Relaxed structures from a DFT study of Zr on Si's site near the interface of Hf0.5Zr0.5O2/SiO2 on Si(001)

They can include metastable forms and reference structures, such as a clean host or a free molecule. Learned potentials proposed many of the starting structures, and made any amorphous part.

A periodic cell (H4Hf17O130Si121Zr17), relaxed in HSE06:
289
Lattice="10.8885 0 0 0 10.8885 0 1.0861 -0.355 38.0228" pbc="T T T"
O 2.856 2.742 0.201
O 8.307 8.116 0.239
Si 4.026 3.873 0.327
Si 9.439 9.279 0.272
Si 1.986 7.068 0.404
Si 1.598 1.746 0.473
Si 7.178 6.991 0.538
Si 4.093 9.396 0.452
Si 7.501 1.801 0.587
Si 9.171 3.577 0.65
Si 0.226 8.169 1.559
Si 8.472 0.026 1.733
Si 2.824 0.061 1.651
Si 5.669 2.79 1.676
Si 3.012 5.48 1.746
Si 8.295 5.394 1.82
Si 5.619 8.212 1.784
Si 0.093 2.772 1.896
Si 4.269 1.39 3.001
Si 9.774 6.807 3.01
Si 1.517 9.541 3.021
Si 1.552 4.173 3.098
Si 7.027 9.587 3.074
Si 9.772 1.295 3.217
Si 6.919 4.11 3.18
Si 4.329 6.811 3.156
Si 5.622 0.04 4.405
Si 2.921 2.749 4.394
Si 2.899 8.199 4.404
Si 8.396 8.174 4.385
Si 8.341 2.712 4.455
Si 0.202 5.504 4.456
Si 0.247 10.841 4.515
Si 5.635 5.472 4.552
Si 1.599 1.38 5.801
Si 6.974 1.373 5.798
Si 4.242 4.087 5.819
Si 9.725 4.099 5.785
Si 7.05 6.843 5.816
Si 1.558 6.855 5.798
Si 9.726 9.502 5.812
Si 4.276 9.551 5.776
Si 8.354 0.004 7.123
Si 0.205 2.736 7.139
Si 2.901 5.48 7.143
Si 5.652 8.197 7.144
Si 2.943 0.025 7.169
Si 5.628 2.736 7.151
Si 8.384 5.455 7.171
Si 11.085 8.165 7.177
Si 4.307 1.382 8.532
Si 9.709 1.367 8.481
Si 1.554 4.121 8.495
Si 6.991 4.088 8.505
Si 4.286 6.815 8.498
Si 9.737 6.811 8.544
Si 1.563 9.534 8.507
Si 7.02 9.552 8.507
Si 11.048 -0.016 9.831
Si 2.947 2.79 9.836
Si 5.688 0.026 9.872
Si 8.339 2.711 9.855
Si 11.092 5.446 9.887
Si 5.64 5.451 9.863
Si 2.944 8.185 9.861
Si 8.359 8.182 9.877
Si 1.555 1.384 11.068
Si 9.677 4.089 11.194
Si 1.578 6.824 11.219
Si 6.982 6.822 11.219
Si 4.351 9.534 11.201
Si 7.02 1.359 11.287
Si 4.309 4.108 11.27
Si 9.697 9.54 11.265
Si 2.964 0.092 12.39
Si 11.051 2.656 12.424
Si 2.96 5.517 12.601
Si 8.335 5.471 12.566
Si 5.678 8.178 12.635
Si 11.099 8.176 12.573
Si 8.321 -0.04 12.695
Si 5.668 2.731 12.65
Si 1.52 4.042 13.696
Si 1.668 9.608 13.726
Si 4.273 1.311 13.923
Si 9.779 1.323 13.918
Si 9.722 6.822 13.931
Si 7.01 4.126 14.008
Si 4.256 6.907 14.049
Si 6.998 9.478 14.156
Si 2.612 2.517 15.048
Si 0.557 0.182 15.142
Si 10.927 5.181 15.056
Si 8.717 2.973 15.166
Si 3.278 8.766 15.193
Si 5.086 10.396 15.225
Si 5.855 5.752 15.315
Si 8.232 7.845 15.472
O 1.558 1.391 15.587
O 9.831 4.085 15.652
O 7.051 6.766 15.763
H 0.822 5.802 16.145
O 3.034 3.342 16.382
O 8.145 2.209 16.49
O 11.199 10.234 16.535
H 5.353 -0.066 16.628
O 5.149 5.356 16.727
O 2.485 8.632 16.653
O 8.894 8.092 16.965
Si 1.284 9.345 17.498
Si 2.568 3.387 17.928
Si 7.864 2.695 18.004
O 6.458 3.494 17.968
O 10.022 5.917 17.99
O 1.056 3.998 18.056
Si 5.309 4.614 18.142
Si 9.788 7.505 18.197
O 11.229 8.236 18.195
O 2.616 1.895 18.516
O 9.219 3.473 18.474
O 3.811 4.186 18.624
Si 10.49 4.496 18.629
O 1.969 10.245 18.65
O 7.538 1.439 18.937
O 5.917 5.551 19.314
Si 2.052 0.744 19.474
O 9.055 7.745 19.65
O 11.446 1.211 19.909
O 6.676 10.053 19.972
Si 7.558 0.511 20.243
O 10.71 4.715 20.205
O 9.139 0.182 20.485
O 2.962 0.587 20.791
Si 6.378 5.185 20.824
Si 10.396 0.971 21.087
O 7.824 4.533 21.084
Si 9.236 7.97 21.25
Hf 6.018 8.796 21.32
O 5.308 4.142 21.488
O 6.379 6.65 21.53
O 7.087 1.218 21.605
O 3.283 5.736 21.706
O 10.413 8.908 21.657
Zr 9.711 4.409 21.814
O 10.036 2.359 21.906
O 4.176 8.22 21.879
O 7.883 8.546 22.044
O 9.358 6.557 22.098
O 2.859 3.145 22.171
Si 3.914 4.349 22.241
O 1.607 7.687 22.217
O 11.06 0.242 22.38
Si 3.075 7.167 22.409
O 5.394 10.286 22.553
Hf 3.17 1.038 22.685
O 11.291 4.719 23.138
Zr 0.756 9.218 23.177
O 2.655 10.007 23.328
Zr 7.606 6.628 23.36
Hf 6.587 0.87 23.497
O 4.853 1.9 23.567
O 1.64 1.759 23.741
O 3.878 4.545 23.901
O 8.877 4.831 23.945
O 6.494 5.028 23.924
Hf 10.463 1.5 23.999
O 8.435 1.947 24.038
O 3.417 7.157 24.054
O 5.918 7.614 24.095
Hf 1.861 3.776 24.188
Zr 4.501 9.21 24.179
Zr 10.486 5.998 24.671
O 11.49 7.84 24.729
O 8.784 7.382 24.819
O 6.459 10.148 24.77
O 10.629 10.601 24.854
Hf 5.043 5.942 25.049
Zr 7.542 3.597 25.071
O 3.965 0.221 25.254
O 11.031 2.983 25.308
O 1.421 5.451 25.388
O 6.557 1.695 25.526
Zr 4.525 2.257 25.766
O 2.681 3 25.934
O 5.622 4.055 26.033
O 3.606 8.696 25.968
Hf 2.132 7.269 26.085
O 6.697 6.423 26.479
O 3.75 6.01 26.556
O 9.934 5.958 26.603
Zr 6.861 -0.162 26.683
Hf 8.505 7.419 26.845
O 8.556 9.589 26.782
O 8.015 3.771 26.949
Hf 10.575 10.357 26.912
O 1.572 0.684 27.018
O 1.359 9.093 27.035
Zr 3.237 10.403 27.03
O 9.973 1.379 27.169
Hf 0.98 2.612 27.231
O 5.519 9.535 27.448
O 4.577 1.226 27.493
Zr 6.537 4.971 27.986
O 1.848 6.755 28.084
O 10.112 7.848 28.118
O 7.241 1.191 28.183
O 10.434 3.864 28.263
O 2.258 3.7 28.401
Hf 8.871 2.49 28.452
O 4.932 3.845 28.62
Zr 3.4 5.395 28.56
O 8.211 6.062 28.587
Hf 10.157 5.815 28.834
O 5.15 6.528 28.855
O 3.116 9.495 29.026
O 10.66 10.264 28.986
Zr 0.953 8.48 29.082
Hf 5.36 8.529 29.198
Zr 5.583 1.882 29.304
O 0.904 1.847 29.494
O 7.316 3.495 29.469
O 7.203 8.437 29.69
O 5.397 -0.136 29.906
O 3.675 1.575 30.037
O 11.231 6.922 30.221
O 9.233 1.882 30.333
Hf 2.313 3.004 30.338
O 2.86 5.104 30.442
Zr 10.887 0.496 30.683
Hf 3.612 10.481 30.73
O 9.611 4.708 30.87
O 1.094 9.416 30.957
O 4.679 8.665 31.13
O 5.866 2.573 31.371
Zr 7.921 3.382 31.463
Zr 7.532 8.526 31.633
O 1.953 0.888 31.773
O 1.069 3.733 31.821
O 9.326 8.013 31.891
Si 10.62 4.579 32.126
O 7.061 5.095 32.143
O 3.511 3.413 32.169
Hf 11.285 7.924 32.21
O 7.416 10.345 32.21
O 2.505 7.257 32.3
O 9.911 0.232 32.419
Si 4.834 2.636 32.624
Zr 2.58 5.234 32.588
O 11.272 5.912 32.736
O 7.919 1.969 32.8
O 3.212 9.872 32.875
Si 8.419 0.454 32.996
O 4.256 1.151 32.999
O 6.328 7.607 33.032
O 4.666 5.896 33.108
Hf 4.129 7.998 33.117
Si 2.743 0.51 33.16
O 9.817 3.735 33.268
Si 6.312 5.95 33.272
O 5.424 3.349 33.97
O 11.125 8.736 34.012
O 1.927 0.816 34.478
O 2.386 5.256 34.539
O 8.206 0.151 34.595
O 7.177 5.78 34.643
Si 10.008 3.5 34.903
O 3.405 7.651 34.944
O 11.528 2.933 35.247
O 9.214 7.472 35.322
O 8.833 2.534 35.406
O 3.489 2.573 35.469
Si 5.111 2.841 35.502
O 9.626 4.941 35.519
Si 10.704 8.164 35.45
Si 1.961 1.995 35.598
Si 8.454 6.071 35.618
Si 2.412 6.506 35.559
Si 7.818 1.292 35.67
O 6.21 1.635 35.654
O 11.798 7.044 35.837
O 5.423 3.845 36.749
O 10.742 9.246 36.694
O 2.83 5.934 37.022
O 1.876 1.289 37.051
O 7.805 6.061 37.104
O 8.159 0.796 37.16
H 5.829 9.612 37.266
H 10.761 3.642 37.355
O 4.098 7.909 38.004

A periodic cell (H4Hf17O130Si121Zr17), relaxed in HSE06:
289
Lattice="10.8885 0 0 0 10.8885 0 1.0861 -0.355 38.0228" pbc="T T T"
O 2.86 2.755 0.198
O 8.328 8.146 0.222
Si 4.034 3.883 0.312
Si 9.467 9.303 0.268
Si 2.002 7.094 0.401
Si 1.601 1.761 0.476
Si 7.194 7.021 0.503
Si 4.107 9.426 0.451
Si 7.52 1.824 0.605
Si 9.185 3.6 0.654
Si 0.241 8.187 1.562
Si 8.493 0.042 1.737
Si 2.833 0.081 1.653
Si 5.677 2.809 1.674
Si 3.027 5.496 1.733
Si 8.299 5.422 1.803
Si 5.637 8.231 1.769
Si 0.105 2.794 1.9
Si 4.279 1.408 3.001
Si 9.782 6.825 3.005
Si 1.53 9.559 3.023
Si 1.569 4.193 3.094
Si 4.346 6.829 3.143
Si 7.041 9.602 3.068
Si 9.787 1.314 3.22
Si 6.929 4.135 3.171
Si 5.635 0.054 4.4
Si 8.349 2.733 4.449
Si 2.933 2.767 4.393
Si 2.914 8.213 4.398
Si 8.407 8.19 4.383
Si 0.26 -0.03 4.517
Si 0.212 5.521 4.45
Si 5.646 5.491 4.548
Si 1.611 1.397 5.801
Si 6.984 1.39 5.793
Si 4.255 4.105 5.816
Si 9.736 4.115 5.781
Si 1.569 6.871 5.792
Si 7.061 6.858 5.814
Si 9.737 9.518 5.81
Si 4.288 9.565 5.772
Si 8.363 0.02 7.119
Si 0.214 2.75 7.137
Si 5.638 2.751 7.147
Si 2.909 5.494 7.14
Si 5.662 8.211 7.143
Si 2.954 0.038 7.167
Si 8.394 5.469 7.169
Si 0.208 8.18 7.173
Si 4.317 1.396 8.53
Si 9.719 1.381 8.479
Si 1.563 4.134 8.493
Si 7.001 4.101 8.502
Si 4.295 6.828 8.495
Si 9.747 6.824 8.541
Si 1.573 9.548 8.505
Si 7.03 9.566 8.505
Si 11.056 -0.005 9.829
Si 2.955 2.802 9.834
Si 5.696 0.038 9.87
Si 8.347 2.723 9.853
Si 5.648 5.462 9.861
Si 11.1 5.457 9.885
Si 2.952 8.197 9.86
Si 8.368 8.194 9.874
Si 1.563 1.396 11.066
Si 9.685 4.099 11.192
Si 1.586 6.834 11.217
Si 6.99 6.832 11.216
Si 4.36 9.545 11.199
Si 7.028 1.37 11.286
Si 4.317 4.118 11.268
Si 9.706 9.551 11.263
Si 2.971 0.101 12.389
Si 11.058 2.665 12.423
Si 5.675 2.74 12.649
Si 2.966 5.526 12.6
Si 8.341 5.479 12.565
Si 5.685 8.187 12.633
Si 11.106 8.184 12.572
Si 8.328 -0.032 12.693
Si 1.527 4.05 13.697
Si 1.675 9.616 13.724
Si 4.279 1.319 13.922
Si 9.786 1.331 13.917
Si 9.729 6.829 13.93
Si 7.017 4.134 14.007
Si 4.263 6.915 14.046
Si 7.005 9.486 14.155
Si 2.618 2.522 15.047
Si 0.563 0.187 15.141
Si 10.932 5.187 15.057
Si 8.722 2.978 15.168
Si 3.284 8.773 15.192
Si 5.092 10.403 15.224
Si 5.86 5.758 15.314
Si 8.238 7.851 15.47
O 1.564 1.396 15.587
O 9.836 4.09 15.654
O 7.055 6.773 15.761
H 0.826 5.807 16.147
O 3.04 3.343 16.384
O 8.149 2.21 16.491
O 11.204 10.238 16.533
H 5.359 -0.059 16.627
O 5.154 5.361 16.726
O 2.488 8.635 16.651
O 8.9 8.094 16.964
Si 1.287 9.347 17.496
Si 2.572 3.387 17.929
Si 7.864 2.694 18.005
O 6.457 3.493 17.964
O 10.028 5.917 17.991
O 1.058 3.994 18.057
Si 5.311 4.615 18.139
Si 9.792 7.505 18.196
O 11.231 8.239 18.195
O 2.624 1.897 18.521
O 9.218 3.474 18.474
O 3.813 4.19 18.623
Si 10.492 4.494 18.628
O 1.974 10.246 18.649
O 7.535 1.442 18.942
O 5.921 5.548 19.314
Si 2.057 0.743 19.475
O 9.053 7.74 19.647
O 11.449 1.211 19.903
O 6.675 10.048 19.973
Si 7.559 0.506 20.245
O 10.711 4.71 20.205
O 9.141 0.176 20.477
O 2.962 0.581 20.795
Si 6.377 5.176 20.823
Si 10.399 0.963 21.08
O 7.822 4.522 21.082
Si 9.232 7.96 21.248
Hf 6.018 8.789 21.321
O 5.306 4.133 21.484
O 6.38 6.641 21.532
O 7.092 1.203 21.614
O 3.283 5.725 21.708
O 10.41 8.897 21.651
Zr 9.71 4.403 21.812
O 10.035 2.348 21.905
O 4.179 8.209 21.882
O 7.882 8.538 22.045
O 9.353 6.545 22.093
O 2.86 3.133 22.175
Si 3.914 4.338 22.241
O 1.61 7.679 22.205
O 11.065 0.234 22.37
Si 3.077 7.157 22.409
O 5.393 10.276 22.558
Hf 3.171 1.025 22.692
O 11.291 4.706 23.138
Zr 0.754 9.203 23.168
O 2.653 9.994 23.329
Zr 7.603 6.613 23.361
Hf 6.584 0.856 23.505
O 4.855 1.893 23.569
O 1.637 1.748 23.743
O 3.876 4.535 23.901
O 8.874 4.819 23.946
O 6.491 5.011 23.921
Hf 10.457 1.498 23.984
O 8.428 1.941 24.039
O 3.413 7.149 24.056
O 5.917 7.598 24.1
Hf 1.864 3.764 24.189
Zr 4.499 9.198 24.184
Zr 10.487 5.979 24.675
O 11.491 7.819 24.715
O 8.791 7.367 24.814
O 6.45 10.131 24.78
O 10.606 10.589 24.83
Zr 7.534 3.585 25.074
Hf 5.043 5.925 25.052
O 3.961 0.212 25.248
O 11.023 2.977 25.304
O 1.424 5.437 25.392
O 6.554 1.677 25.538
Zr 4.521 2.237 25.771
O 2.677 2.984 25.936
O 5.616 4.036 26.034
O 3.605 8.692 25.976
Hf 2.138 7.257 26.081
O 6.707 6.393 26.467
O 9.933 5.938 26.608
O 3.756 5.997 26.561
Zr 6.856 -0.192 26.693
Hf 8.509 7.391 26.836
O 8.557 9.564 26.78
Hf 10.565 10.351 26.873
O 1.541 0.673 26.985
O 8.01 3.757 26.954
O 1.323 9.076 27.005
Zr 3.203 10.393 27.031
O 9.948 1.37 27.15
Hf 0.965 2.606 27.226
O 4.554 1.198 27.499
O 5.556 9.485 27.488
Zr 6.526 4.965 27.998
O 1.877 6.772 28.084
O 10.097 7.818 28.14
O 7.221 1.163 28.204
O 10.417 3.845 28.272
Hf 8.852 2.477 28.436
O 2.233 3.7 28.401
O 4.92 3.83 28.63
Zr 3.407 5.398 28.578
O 8.189 6.066 28.595
Hf 10.131 5.795 28.869
O 5.181 6.524 28.869
O 3.007 9.551 28.999
O 10.628 10.257 28.965
Zr 0.942 8.457 29.072
Zr 5.552 1.858 29.312
Hf 5.441 8.534 29.276
O 0.881 1.789 29.483
O 7.313 3.483 29.469
O 7.265 8.517 29.847
O 5.348 -0.169 29.909
O 3.644 1.568 30.052
O 11.247 6.895 30.219
O 9.238 1.867 30.332
Hf 2.275 2.991 30.328
O 2.824 5.107 30.435
Zr 10.799 0.439 30.635
Hf 3.537 10.462 30.718
O 9.63 4.686 30.87
O 1.017 9.397 30.955
O 4.496 8.626 31.058
O 5.875 2.504 31.372
Zr 7.927 3.354 31.453
Zr 7.766 8.735 31.733
O 1.842 0.86 31.793
O 1.071 3.689 31.835
O 9.355 7.744 32.036
O 9.338 -0.288 32.067
O 3.538 3.428 32.118
Si 10.634 4.557 32.131
O 7.066 5.016 32.131
Hf 11.31 7.883 32.236
O 2.513 7.245 32.336
Si 4.821 2.608 32.606
Zr 2.608 5.227 32.594
O 6.897 10.319 32.583
O 7.955 1.922 32.783
O 11.328 5.865 32.752
O 6.403 7.623 32.828
O 3.167 9.863 32.861
Si 8.14 0.358 33.013
O 4.179 1.155 32.981
O 4.722 5.936 33.081
Hf 4.174 8.017 33.074
Si 2.683 0.493 33.157
Si 6.374 6 33.184
O 9.815 3.717 33.266
O 5.417 3.31 33.953
O 11.157 8.812 33.993
O 1.886 0.811 34.487
O 2.462 5.261 34.546
O 8.301 0.182 34.632
O 7.23 5.884 34.571
Si 10.014 3.528 34.907
O 3.479 7.67 34.923
O 11.532 2.95 35.248
O 9.267 7.531 35.315
O 8.825 2.592 35.434
Si 10.758 8.217 35.431
O 3.495 2.545 35.467
Si 5.117 2.82 35.49
O 9.654 4.99 35.483
Si 2.475 6.537 35.537
O 6.236 1.627 35.648
Si 1.957 1.995 35.601
Si 8.49 6.133 35.575
Si 7.851 1.318 35.69
O 11.856 7.086 35.773
O 5.43 3.835 36.73
O 10.802 9.274 36.696
O 2.851 5.971 37.015
O 1.87 1.301 37.06
O 7.828 6.108 37.058
O 8.188 0.818 37.177
H 5.84 9.644 37.264
H 10.769 3.655 37.352
O 4.11 7.939 38.007

A periodic cell (H4Hf17O130Si121Zr17, charge -1, net moment 1 μB), relaxed in HSE06:
289
Lattice="10.8885 0 0 0 10.8885 0 1.0861 -0.355 38.0228" pbc="T T T"
O 2.854 2.74 0.183
O 8.308 8.107 0.224
Si 4.024 3.87 0.343
Si 9.435 9.275 0.292
Si 1.987 7.069 0.427
Si 1.601 1.743 0.488
Si 4.093 9.391 0.474
Si 7.499 1.798 0.614
Si 7.179 6.988 0.558
Si 9.168 3.57 0.673
Si 0.224 8.168 1.578
Si 2.823 0.058 1.667
Si 5.665 2.788 1.694
Si 8.47 0.02 1.753
Si 8.293 5.391 1.838
Si 3.01 5.476 1.763
Si 5.62 8.207 1.803
Si 0.096 2.766 1.91
Si 4.265 1.388 3.02
Si 9.773 6.805 3.03
Si 1.514 9.541 3.039
Si 1.551 4.169 3.117
Si 7.026 9.582 3.096
Si 9.773 1.29 3.235
Si 6.913 4.111 3.198
Si 4.328 6.808 3.175
Si 5.621 0.038 4.419
Si 2.919 2.747 4.409
Si 2.897 8.199 4.413
Si 8.397 8.171 4.402
Si 8.338 2.71 4.46
Si 0.201 5.503 4.471
Si 0.247 10.839 4.531
Si 5.631 5.471 4.569
Si 1.599 1.378 5.816
Si 6.975 1.373 5.809
Si 4.241 4.084 5.834
Si 9.72 4.096 5.794
Si 7.049 6.841 5.832
Si 1.558 6.855 5.808
Si 4.272 9.55 5.787
Si 9.728 9.498 5.827
Si 8.354 0.004 7.122
Si 11.09 2.736 7.139
Si 2.899 5.48 7.144
Si 5.65 8.197 7.146
Si 2.943 0.023 7.175
Si 5.628 2.733 7.153
Si 8.384 5.452 7.175
Si 11.087 8.162 7.182
Si 4.306 1.381 8.535
Si 9.706 1.369 8.48
Si 1.55 4.122 8.493
Si 6.99 4.086 8.506
Si 4.283 6.816 8.498
Si 9.735 6.809 8.546
Si 1.564 9.532 8.511
Si 7.019 9.553 8.505
Si 11.045 -0.015 9.818
Si 8.338 2.712 9.844
Si 2.944 2.792 9.821
Si 5.687 0.023 9.863
Si 11.091 5.445 9.878
Si 5.637 5.451 9.851
Si 2.946 8.185 9.853
Si 8.358 8.184 9.863
Si 1.554 1.385 11.053
Si 9.676 4.089 11.182
Si 1.578 6.824 11.209
Si 6.981 6.823 11.203
Si 4.355 9.53 11.194
Si 7.021 1.359 11.275
Si 4.306 4.107 11.256
Si 9.694 9.543 11.251
Si 2.965 0.093 12.364
Si 11.049 2.655 12.4
Si 8.336 5.475 12.539
Si 5.666 2.732 12.626
Si 2.96 5.516 12.583
Si 5.678 8.174 12.616
Si 11.097 8.18 12.553
Si 8.322 -0.04 12.676
Si 1.516 4.041 13.675
Si 1.668 9.613 13.703
Si 4.269 1.315 13.898
Si 9.778 1.328 13.9
Si 9.718 6.825 13.91
Si 7.012 4.131 13.978
Si 4.255 6.907 14.033
Si 6.998 9.476 14.135
Si 2.609 2.517 15.021
Si 10.921 5.182 15.028
Si 0.559 0.189 15.116
Si 8.717 2.983 15.139
Si 3.28 8.77 15.163
Si 5.082 10.397 15.193
Si 5.863 5.751 15.289
Si 8.229 7.846 15.449
O 1.559 1.394 15.584
O 9.829 4.091 15.65
O 7.051 6.766 15.762
H 0.812 5.802 16.124
O 3.038 3.34 16.365
O 8.133 2.23 16.474
O 11.197 10.242 16.517
H 5.347 -0.068 16.6
O 2.489 8.636 16.636
O 5.174 5.333 16.712
O 8.889 8.094 16.956
Si 1.285 9.349 17.467
Si 2.572 3.391 17.903
Si 7.871 2.693 17.99
O 6.455 3.474 18.016
O 1.06 4.003 18.05
O 10.022 5.924 17.998
Si 5.313 4.609 18.13
Si 9.791 7.516 18.178
O 11.231 8.245 18.183
O 2.614 1.905 18.511
O 9.222 3.476 18.472
O 3.811 4.19 18.612
Si 10.493 4.498 18.611
O 1.964 10.247 18.635
O 7.581 1.423 18.923
O 5.912 5.555 19.31
Si 2.047 0.745 19.45
O 9.07 7.759 19.648
O 11.441 1.211 19.899
O 6.684 10.056 19.973
Si 7.568 0.515 20.238
O 10.712 4.708 20.196
O 9.14 0.173 20.519
O 2.954 0.588 20.775
Si 6.375 5.183 20.813
Si 10.406 0.972 21.088
O 7.823 4.537 21.089
Si 9.241 7.972 21.247
Hf 6.022 8.79 21.306
O 5.307 4.142 21.486
O 6.373 6.646 21.53
O 7.08 1.232 21.594
O 3.284 5.744 21.708
O 10.406 8.912 21.687
Zr 9.717 4.413 21.799
O 10.044 2.358 21.912
O 4.18 8.226 21.891
O 7.882 8.537 22.04
O 9.364 6.556 22.095
O 2.854 3.154 22.165
Si 3.913 4.354 22.236
O 1.612 7.696 22.225
O 11.089 0.251 22.377
Si 3.079 7.173 22.415
O 5.418 10.274 22.549
Hf 3.156 1.048 22.662
O 11.292 4.722 23.139
Zr 0.763 9.227 23.186
O 2.669 10.02 23.334
Zr 7.607 6.623 23.352
Hf 6.587 0.872 23.484
O 4.841 1.884 23.558
O 1.645 1.77 23.746
O 3.88 4.544 23.898
O 8.878 4.834 23.95
O 6.494 5.025 23.925
Hf 10.468 1.508 23.996
O 8.439 1.947 24.037
O 3.42 7.157 24.059
O 5.922 7.609 24.102
Hf 1.863 3.783 24.19
Zr 4.512 9.214 24.179
Zr 10.487 6.004 24.668
O 11.494 7.847 24.738
O 8.784 7.383 24.816
O 6.468 10.151 24.768
O 10.635 10.607 24.853
Zr 7.545 3.598 25.071
Hf 5.045 5.941 25.051
O 3.986 0.214 25.276
O 11.033 2.985 25.312
O 1.422 5.456 25.389
O 6.555 1.699 25.517
Zr 4.525 2.252 25.766
O 2.684 3.005 25.936
O 5.624 4.054 26.035
O 3.612 8.695 25.972
Hf 2.138 7.272 26.091
O 6.701 6.424 26.48
O 3.752 6.008 26.559
O 9.936 5.962 26.602
Zr 6.863 -0.157 26.68
Hf 8.509 7.421 26.842
O 8.56 9.594 26.781
O 8.019 3.773 26.95
Hf 10.583 10.36 26.914
O 1.58 0.687 27.018
O 1.368 9.097 27.044
Zr 3.245 10.399 27.042
O 9.98 1.382 27.173
Hf 0.986 2.613 27.235
O 4.581 1.236 27.5
O 5.525 9.541 27.456
Zr 6.542 4.973 27.985
O 1.858 6.762 28.091
O 10.116 7.851 28.119
O 7.246 1.199 28.176
O 10.438 3.868 28.265
O 2.262 3.704 28.404
Hf 8.877 2.492 28.457
O 4.938 3.854 28.624
Zr 3.404 5.399 28.569
O 8.212 6.067 28.587
Hf 10.157 5.817 28.84
O 5.154 6.535 28.858
O 3.125 9.508 29.045
O 10.665 10.268 28.985
Zr 0.952 8.482 29.093
Hf 5.369 8.532 29.207
Zr 5.591 1.893 29.307
O 0.908 1.849 29.494
O 7.321 3.498 29.472
O 7.21 8.438 29.7
O 5.418 -0.122 29.913
O 3.684 1.584 30.039
O 11.23 6.919 30.222
O 9.237 1.882 30.334
Hf 2.315 3.007 30.344
O 2.864 5.104 30.447
Zr 10.891 0.496 30.69
Hf 3.64 10.496 30.745
O 9.612 4.709 30.872
O 1.069 9.413 30.967
O 4.7 8.674 31.14
O 5.865 2.585 31.374
Zr 7.921 3.387 31.474
Zr 7.528 8.521 31.647
O 1.954 0.887 31.77
O 1.068 3.732 31.823
O 9.321 8 31.898
Si 10.618 4.577 32.131
O 3.508 3.412 32.176
O 7.062 5.1 32.151
Hf 11.279 7.923 32.229
O 7.421 10.339 32.222
O 2.504 7.257 32.302
O 9.911 0.236 32.422
Si 4.834 2.637 32.63
Zr 2.58 5.233 32.603
O 11.273 5.909 32.74
O 7.916 1.964 32.795
O 3.209 9.87 32.875
Si 8.42 0.454 33.008
O 4.257 1.143 32.977
O 6.325 7.606 33.047
O 4.666 5.894 33.113
Hf 4.126 7.996 33.13
Si 2.739 0.509 33.162
O 9.813 3.733 33.268
Si 6.312 5.948 33.287
O 5.424 3.344 33.975
O 11.113 8.74 34.02
O 1.925 0.816 34.477
O 2.39 5.261 34.547
O 8.209 0.154 34.603
O 7.176 5.777 34.653
Si 10.007 3.499 34.912
O 3.402 7.651 34.947
O 11.528 2.929 35.242
O 9.209 7.472 35.323
O 8.826 2.535 35.4
O 3.488 2.569 35.456
Si 5.11 2.838 35.517
O 9.627 4.944 35.515
Si 10.695 8.167 35.466
Si 1.961 1.991 35.609
Si 8.452 6.071 35.636
Si 2.409 6.508 35.577
Si 7.818 1.292 35.688
O 6.208 1.629 35.652
O 11.792 7.041 35.827
O 10.743 9.245 36.705
O 5.424 3.843 36.755
O 2.825 5.94 37.033
O 1.879 1.284 37.055
O 7.805 6.054 37.115
O 8.163 0.802 37.172
H 5.829 9.606 37.284
H 10.741 3.626 37.365
O 4.1 7.905 38.008
